compound & space group & system & method & remark & result \\
\hline
Ta$_3$Ti(010) surface & Cmmm, no. 65 & 4.7 Å film & DFT-LDA & - & near-Fermi-level density of states (DOS, window half-width ≈ 0.2 eV) 1.788 states/eV per atom \\
Fe$_3$Si(110) surface & Fm$\bar{3}$m, no. 225 & 5.9 Å film & GGA-PBE & - & near-Fermi-level density of states (DOS, window half-width ≈ 0.2 eV) 0.951 states/eV per atom; electron spin polarization in an energy window around E$_F$ -38.56 %; largest single-site spin moment (m$_{max}$) 2.598 μB \\
LaAlGe & I4$_1$md, no. 109 & - & GGA-PBEsol & doubtful & near-Fermi-level density of states (DOS, window half-width ≈ 0.2 eV) 0.176 states/eV per atom \\
CaMgSi & - & (11-20) film, about 9 Å thick (on the ordered crystal's own axes), with Ag for the outermost Mg & GGA-PBE & - & near-Fermi-level density of states (DOS, window half-width ≈ 0.2 eV) 0.419 states/eV per atom \\
ordered NbW$_{0.5}$Mo$_{0.5}$(010) surface & Cmm2, no. 35 & 4.6 Å film & GGA-PBE & - & near-Fermi-level density of states (DOS, window half-width ≈ 0.2 eV) 1.253 states/eV per atom \\
W$_2$Cr$_5$ & C2/m, no. 12 & - & optB88-vdW & - & near-Fermi-level density of states (DOS, window half-width ≈ 0.2 eV) 0.731 states/eV per atom \\
AuBi$_2$ & - & (111) slab, about 8 Å thick, with Sb for the outermost Bi & GGA-PBE & - & near-Fermi-level density of states (DOS, window half-width ≈ 0.2 eV) 0.527 states/eV per atom \\
ordered W$_{0.5}$Mo$_{0.5}$ & Cmmm, no. 65 & - & WC & - & near-Fermi-level density of states (DOS, window half-width ≈ 0.2 eV) 0.546 states/eV per atom \\
MgIn(110) surface & P4/mmm, no. 123 & 13.7 Å film & DFT-LDA & - & near-Fermi-level density of states (DOS, window half-width ≈ 0.2 eV) 0.438 states/eV per atom \\
B1 VC(001) surface & - & 18.8 Å film & DFT-LDA & - & near-Fermi-level density of states (DOS, window half-width ≈ 0.2 eV) 0.568 states/eV per atom \\
Ca & - & (110) film, about 10 Å thick & r²SCAN & - & near-Fermi-level density of states (DOS, window half-width ≈ 0.2 eV) 1.234 states/eV per atom \\
Ag$_2$In$_5$ & - & (001) slab, about 7 Å thick ({210} on the underlying cubic axes) & GGA-PBEsol & doubtful & near-Fermi-level density of states (DOS, window half-width ≈ 0.2 eV) 0.391 states/eV per atom \\
PtCu$_4$ & - & (001) slab, about 13 Å thick ({110} on the underlying cubic axes), with Au for the outermost Cu & WC & - & near-Fermi-level density of states (DOS, window half-width ≈ 0.2 eV) 0.406 states/eV per atom \\
TaWSe$_4$ & Cm, no. 8 & - & r2SCAN+rVV10 & - & near-Fermi-level density of states (DOS, window half-width ≈ 0.2 eV) 0.451 states/eV per atom \\
Ta$_2$NbCN$_2$(010) surface & Amm2, no. 38 & 13.8 Å film & GGA-PBEsol & - & near-Fermi-level density of states (DOS, window half-width ≈ 0.2 eV) 0.407 states/eV per atom \\
body-centered cubic Nb & - & - & WC & - & near-Fermi-level density of states (DOS, window half-width ≈ 0.2 eV) 1.486 states/eV per atom; mean carrier speed at the Fermi energy 5.717 10⁵ m/s \\
MgLu & P-6m2 & - & GGA-PBEsol & doubtful & near-Fermi-level density of states (DOS, window half-width ≈ 0.2 eV) 1.230 states/eV per atom \\
ordered W$_{0.5}$Mo$_{0.5}$N & P$\bar{3}$m1, no. 164 & - & r2SCAN+D3(BJ) & - & near-Fermi-level density of states (DOS, window half-width ≈ 0.2 eV) 0.421 states/eV per atom; mean carrier speed at the Fermi energy 7.658 10⁵ m/s \\
AlB2-type MgB$_2$(11$\bar{2}$0) surface & P6/mmm, no. 191 & 7.6 Å film & DFT-LDA & - & near-Fermi-level density of states (DOS, window half-width ≈ 0.2 eV) 0.323 states/eV per atom \\
TaNbCN & R3m & (11-20) surface, 4.7 Å film & GGA-PBE & - & near-Fermi-level density of states (DOS, window half-width ≈ 0.2 eV) 0.631 states/eV per atom \\
CrB$_4$(110) surface & Immm, no. 71 & 9.7 Å film & DFT-LDA & - & near-Fermi-level density of states (DOS, window half-width ≈ 0.2 eV) 0.328 states/eV per atom \\
FePd & R-3m & (11-20) surface, 9.5 Å film & revPBE & - & near-Fermi-level density of states (DOS, window half-width ≈ 0.2 eV) 0.903 states/eV per atom; largest single-site spin moment (m$_{max}$) 3.155 μB \\
InGaNAs & P3m1, no. 156 & - & GGA-PBE & - & near-Fermi-level density of states (DOS, window half-width ≈ 0.2 eV) 0.303 states/eV per atom \\
ScAuGe(10$\bar{1}$0) surface & P6$_3$mc, no. 186 & 14.9 Å film & GGA-PBEsol & - & near-Fermi-level density of states (DOS, window half-width ≈ 0.2 eV) 0.409 states/eV per atom \\
WReSe$_4$ & Cm, no. 8 & two-dimensional structure, 2 layers & PBE+SOC & - & near-Fermi-level density of states (DOS, window half-width ≈ 0.2 eV) 0.395 states/eV per atom \\
W$_2$Mo & Fmmm, no. 69 & - & GGA-PBEsol & - & near-Fermi-level density of states (DOS, window half-width ≈ 0.2 eV) 0.515 states/eV per atom; mean carrier speed at the Fermi energy 7.431 10⁵ m/s \\
C49 TiSi$_2$(100) surface & Cmcm, no. 63 & 7.1 Å film & r²SCAN & - & near-Fermi-level density of states (DOS, window half-width ≈ 0.2 eV) 0.568 states/eV per atom \\
rutile-type IrO$_2$ & - & - & WC & - & near-Fermi-level density of states (DOS, window half-width ≈ 0.2 eV) 0.480 states/eV per atom \\
IrPtO$_4$(100) surface & P$\bar{4}$2$_1$m, no. 113 & 4.6 Å film & DFT-LDA & - & near-Fermi-level density of states (DOS, window half-width ≈ 0.2 eV) 0.796 states/eV per atom \\
ordered Zr$_{0.5}$Ti$_{0.5}$N & R$\bar{3}$m, no. 166 & - & GGA-PBEsol & - & near-Fermi-level density of states (DOS, window half-width ≈ 0.2 eV) 0.386 states/eV per atom \\
Co & Fm-3m & (001) surface, 15.8 Å film & WC & - & near-Fermi-level density of states (DOS, window half-width ≈ 0.2 eV) 1.195 states/eV per atom; electron spin polarization in an energy window around E$_F$ -74.59 %; largest single-site spin moment (m$_{max}$) 1.846 μB \\
InGaNSb & Cm & - & GGA-PBEsol & doubtful & near-Fermi-level density of states (DOS, window half-width ≈ 0.2 eV) 0.258 states/eV per atom \\